Computed values

Crystal, Space group, System, Functional, Result
SrCu, Pnma, "Hf substituting for Sr (7-fold site), 1 in 16", r²SCAN+D3(BJ), N(E) within ~0.4 eV of EF 0.589 states/eV per atom
Ca1 Cs4 F5, No. 87, -, r²SCAN+SOC, N(E) within ~0.2 eV of EF 0.150 states/eV per atom
Ag1 B2 Ba1 S6 Sr1, No. 8, -, PET-OMAD-S (machine-learned potential), heat of formation -1.00 eV atom⁻¹
(010) Ag1 Cu2 La8 surface, No. 12, 7.7 Å slab, r2SCAN meta-GGA, N(E) within ~0.2 eV of EF 1.255 states/eV per atom
Au8Ge, I4/mmm, "(110) surface, 6.2 Å film", HSE06 hybrid DFT, vacuum work function 5.08 eV
Pd1 Sb1 Sr1, No. 194, -, r2SCAN meta-GGA, N(E) within ~0.4 eV of EF 0.700 states/eV per atom
As5 In7 Sb2, No. 12, "tin-on-antimony substitution, site fraction 1/4", DFT (PBEsol), substitution energy E_sub 0.10 eV
Mg2Sc6CO, Fm-3m, "neutral O vacancy, 40-atom cell, from the pure elements", DFT (PBEsol), energy of formation 6.59 eV